Hf₂Ti₆WN₉ (R3m, no. 160), neutral V_N center, in the nitrogen-rich limit / r2SCAN meta-GGA / formation energy 0.45 eV
MgTiO₃ (P2₁/c, no. 14), neutral V_O center, in the oxygen-rich limit / r2SCAN meta-GGA / formation energy 5.95 eV
Sr2Ca5Zn2As2Se6 (P-3m1), neutral Se vacancy, Se-rich / r²SCAN+rVV10 / formation energy 5.20 eV
Pt2Ge (P-3), neutral Pt vacancy, Pt-rich / r2SCAN meta-GGA / formation energy 0.53 eV
ZnIn₂GeN₄ (I4̄2m, no. 121), neutral V_Ge center, in the germanium-rich limit / r2SCAN meta-GGA / formation energy 5.43 eV
CoFeV₆N₈ (P3m1, no. 156), neutral Vac_N center, in the nitrogen-rich limit / r2SCAN meta-GGA / formation energy 0.38 eV
orthorhombic LaVO₃, neutral Vac_O center, in the oxygen-rich limit / r²SCAN+U / formation energy 6.20 eV
Hf2TiNb4C5 (P3m1), neutral C vacancy, C-rich / r2SCAN meta-GGA / formation energy 1.60 eV
In₅SnSb₃Te (P1, no. 1), neutral V_Te center, in the tellurium-rich limit / HSE06+D3 / formation energy 2.94 eV
RbCaAu₂As₂ (P6₃/mmc, no. 194), neutral V_Ca center, in the calcium-rich limit / r2SCAN meta-GGA / formation energy 4.59 eV
half-Heusler ScPtSb, neutral V_Sc center, in the scandium-rich limit / r2SCAN meta-GGA / formation energy 3.58 eV
Ag₃PSe₄ (Pmn2₁, no. 31), neutral V_Ag center, in the silver-rich limit / r2SCAN meta-GGA / formation energy 0.47 eV
SrLa₃Al₄O₁₂ (P4/mmm, no. 123), neutral V_O center, in the oxygen-rich limit / r2SCAN meta-GGA / formation energy 0.25 eV
In₂Ti₄N₃ (R3̄m, no. 166), neutral V_In center, in the indium-rich limit / r2SCAN meta-GGA / formation energy 1.09 eV
GeSbS3 (R-3), neutral Sb vacancy, Sb-rich / r²SCAN+rVV10 / formation energy 1.74 eV
LuCuO₂ (R3̄m, no. 166), neutral V_O center, in the oxygen-rich limit / r2SCAN meta-GGA / formation energy 5.57 eV
KSr3Ir2Ta2O12 (Pn-3), neutral O vacancy, O-rich / r2SCAN meta-GGA / formation energy 4.37 eV
ZnTa2O6 (P-31m), neutral O vacancy, O-rich / r2SCAN meta-GGA / formation energy 6.26 eV
Ca15Ge7Si2O32 (P1), neutral Ge vacancy, Ge-rich / r2SCAN meta-GGA / formation energy 0.48 eV
K₆Ir₂O₉ (Pmmn, no. 59), neutral V_O center, in the oxygen-rich limit / r2SCAN meta-GGA / formation energy 0.84 eV
Hf2GeN (P63/mmc), neutral Ge vacancy, Ge-rich / r2SCAN meta-GGA / formation energy 1.73 eV
LiCa₃AlAs₂Se₂ (P2/m, no. 10), neutral V_Se center, in the selenium-rich limit / r²SCAN+rVV10 / formation energy 5.18 eV
Zr8O3N2 (C2/m), neutral N vacancy, N-rich / r2SCAN meta-GGA / formation energy 3.72 eV
BeHf₄Zr₂Cl₁₂ (P1, no. 1), neutral V_Cl center, in the chlorine-rich limit / r²SCAN+rVV10 / formation energy 4.75 eV
Li₅Mo₇N₁₂ (Pm, no. 6), neutral V_N center, in the nitrogen-rich limit / r2SCAN meta-GGA / formation energy 1.32 eV
Na₃HgRu₄O₁₂ (R3, no. 146), neutral V_O center, in the oxygen-rich limit / r2SCAN meta-GGA / formation energy 1.98 eV
CdAlSbSe (R3m, no. 160), neutral V_Se center, in the selenium-rich limit / r²SCAN+rVV10 / formation energy 3.37 eV
BaMg2Bi2 (P-3m1), neutral Mg vacancy, Mg-rich / r2SCAN meta-GGA / formation energy 2.46 eV
Mo₃₆N₁₉ (Cm, no. 8), neutral V_N center, in the nitrogen-rich limit / r2SCAN meta-GGA / formation energy 0.37 eV
Li₁₂BiNb₃O₁₆ (R3m, no. 160), neutral V_O center, in the oxygen-rich limit / r2SCAN meta-GGA / formation energy 1.79 eV
SrIn₂O₄ (Pnma, no. 62), neutral V_O center, in the oxygen-rich limit / r2SCAN meta-GGA / formation energy 4.68 eV
YScN₂ (Pna2₁, no. 33), neutral V_N center, in the nitrogen-rich limit / r2SCAN meta-GGA / formation energy 3.83 eV